HSE06 on r2SCAN geometries run on a-InGaZnO (In:Ga:Zn = 1:3:6), O atom (neighbours Zn at 1.93 Å (which has 4 O), Zn at 2.03 Å (4 O), In at 2.17 Å (5 O), In at 2.29 Å (4 O); 2.9 Å from the defect) at an O vacancy (charge +1; the missing O was bonded to 1 In and 2 Zn; nearest metals In at 2.0 Å, Zn at 2.5 Å, Zn at 2.9 Å, Zn at 2.9 Å and Zn at 3.0 Å) (remark: a learned potential made the glass; it may ionize in a larger cell; this form is never the stable one in HSE06) finished: l = 0 component of the spin population in the atom's PAW augmentation sphere = 0.010 electrons, p-orbital spin population in the atom's PAW sphere = 0.032 electrons